Calculated properties

Crystal & Symmetry & Case & Functional & Remark & Surface energy γ [J/m²] \\
\hline
MgCdZn2Se4 & Cm & (010) surface, 10.3 Å film & HSE06 hybrid DFT & - & 0.37 \\
perovskite zinc metagermanate (100) & No. 62 & 7.6 Å thin film & DFT (PBEsol) & - & 1.12 \\
TiSiSb (100) & No. 129 & 7.2 Å thin film & r2SCAN meta-GGA & - & 1.42 \\
Au8Ge (110) & No. 139 & 12.3 Å thin film & HSE06 hybrid DFT & doubtful: it includes the strain energy of another functional's geometry & 0.94 \\
Cs2PbF6 (10-10) & No. 164 & 11.1 Å thin film & r2SCAN+SOC & - & 0.19 \\
Mg2AgGaSe4 & I-42m & (100) surface, 6.0 Å film & PET-OMat-S (machine-learned potential) & - & 0.57 \\
IrZn2Ge (0001) & No. 194 & 12.3 Å thin film & LDA+SOC & - & 1.31 \\
Cu2SiTe3 (010) & No. 9 & 6.2 Å thin film & HISS & doubtful: it includes the strain energy of another functional's geometry & 0.45 \\
Mg3BN3 (magnesium boron nitride) & No. 123 & (110) face, 10.9 Å thin film & TPSS & doubtful: it includes the strain energy of another functional's geometry & 0.74 \\
CaScSe2 (11-20) & No. 166 & 5.9 Å thin film & DFT-LDA & doubtful: it includes the strain energy of another functional's geometry & 1.05 \\
Nb5Ge (010) & No. 65 & 20.3 Å thin film & r2SCAN+SOC & - & 2.67 \\
BaCu2Te2 (010) & No. 62 & 8.8 Å thin film & r2SCAN+D4 & - & 0.55 \\
HfCu2 & P6/mmm & (10-11) surface, 20.1 Å film & r2SCAN meta-GGA & - & 1.79 \\
NbSe4 & P4/mcc & (100) surface, 17.6 Å film & DFT (PBEsol) & - & 0.16 \\
scheelite-type ScVO4 & I41/a & (001) surface, 13.2 Å film & DFT (PBEsol) & - & 0.63 \\
RbK5P2 (11-20) & No. 156 & 11.3 Å thin film & r2SCAN+D3(BJ)-ATM & - & 0.34 \\